Heusler LiAg2Sn [Fm-3m] was studied in r²SCAN, where its ΔE$_{f}$ equals -0.2 eV atom⁻¹. Cs$_{5}$RbO [Immm, No. 71] was studied in r2SCAN+rVV10, where its ΔE$_{f}$ equals -0.5 eV atom⁻¹. Within r²SCAN, Ba3Zn2Ga4 [Cmmm] is found to have a ΔE$_{f}$ of -0.4 eV atom⁻¹. Pb4CuSe4I [P3m1] was studied in HSEsol, where its ΔE$_{f}$ equals -0.5 eV atom⁻¹. SnMoO$_{4}$ [Cmmm, No. 65] was studied in r²SCAN, where its ΔE$_{f}$ equals -1.9 eV atom⁻¹. Within PBEsol, Zr10Al9C16 [P63/mmc] is found to have a ΔE$_{f}$ of -0.6 eV atom⁻¹. Within r²SCAN, Al2Th2O5S2 [I4/mmm] is found to have a ΔE$_{f}$ of -3.1 eV atom⁻¹. Within r²SCAN, AgCuP$_{2}$S$_{2}$ [P3$_{1}$, No. 144] is found to have a ΔE$_{f}$ of -0.2 eV atom⁻¹. Within r²SCAN, V$_{2}$MnCo$_{2}$NiSb$_{3}$ [Imm2, No. 44] is found to have a ΔE$_{f}$ of -0.3 eV atom⁻¹. Measurements on Mo3C2 (phase not stated) find a formation enthalpy of -64 kJ/mol. Mo$_{3}$C$_{2}$ [C2/m, No. 12] was studied in LDA, where its ΔE$_{f}$ equals -0.1 eV atom⁻¹. MnFe3Ga [P21/m] was studied in r²SCAN, where its ΔE$_{f}$ equals 0.0 eV atom⁻¹. LuAu$_{3}$O$_{6}$ [C2/m, No. 12] was studied in r²SCAN, where its ΔE$_{f}$ equals -1.1 eV atom⁻¹. Within r2SCANh, LiBiO$_{2}$ [C2/c, No. 15] is found to have a ΔE$_{f}$ of -1.5 eV atom⁻¹. Sc$_{3}$Ni$_{2}$Os$_{4}$ [I4$_{1}$/amd, No. 141] was studied in r²SCAN, where its ΔE$_{f}$ equals -0.4 eV atom⁻¹. Within r²SCAN, Hf3Si2 [P4/mbm] is found to have a ΔE$_{f}$ of -0.8 eV atom⁻¹. Within r2SCAN+rVV10, Ba$_{2}$BiMgO$_{6}$ [Fm$\bar{3}$m, No. 225] is found to have a ΔE$_{f}$ of -2.3 eV atom⁻¹. Within r²SCAN, LuNiSi [Pnma, No. 62] is found to have a ΔE$_{f}$ of -0.9 eV atom⁻¹. Within r2SCAN+rVV10, PtSnS$_{4}$ [R$\bar{3}$m, No. 166] is found to have a ΔE$_{f}$ of -0.5 eV atom⁻¹. Within r2SCAN+rVV10, AlZr$_{4}$S$_{8}$ [F$\bar{4}$3m, No. 216] is found to have a ΔE$_{f}$ of -1.7 eV atom⁻¹. Sb$_{4}$As$_{3}$Se [Pm, No. 6] was studied in r2SCAN+rVV10, where its ΔE$_{f}$ equals 0.0 eV atom⁻¹. Within r2SCAN+rVV10, Ti$_{2}$Ta [P6/mmm, No. 191] is found to have a ΔE$_{f}$ of 0.1 eV atom⁻¹. CaMgMn$_{2}$O$_{4}$ [Cmmm, No. 65] was studied in r²SCAN, where its ΔE$_{f}$ equals -2.5 eV atom⁻¹. Y$_{3}$Ni$_{2}$Be$_{3}$Si$_{3}$ [Imm2, No. 44] was studied in r²SCAN, where its ΔE$_{f}$ equals -0.6 eV atom⁻¹. Tm$_{4}$S$_{3}$ [Pm$\bar{3}$m, No. 221] was studied in r²SCAN, where its ΔE$_{f}$ equals -1.8 eV atom⁻¹.